Computed values

| formula | method | result |
|---|---|---|
| R-3 CrCl3(0001) on Fm-3m MgO(100) | r2SCAN+rVV10 with HSE06 band edges | band offset VBM(CrCl$_{3}$) − VBM(MgO) -2.02 eV; band offset CBM(CrCl$_{3}$) − CBM(MgO) -4.80 eV |
| Fm-3m CaF2(111) on Fm-3m HgF2(111) | r2SCAN+rVV10 with HSE06 band edges | band offset VBM(CaF$_{2}$) − VBM(HgF$_{2}$) -0.99 eV; band offset CBM(CaF$_{2}$) − CBM(HgF$_{2}$) 6.02 eV |
| InP(100)/ZnSe(100) interface, fit 2 | r2SCAN+rVV10 with dielectric-dependent hybrid r2SCAN band edges | band offset VBM(InP) − VBM(ZnSe) 0.28 eV |
| GaP(110)/MgF$_{2}$(100) interface | r2SCAN+rVV10 with HSE06 band edges | band offset VBM(GaP) − VBM(MgF$_{2}$) 5.59 eV; band offset CBM(GaP) − CBM(MgF$_{2}$) -1.83 eV |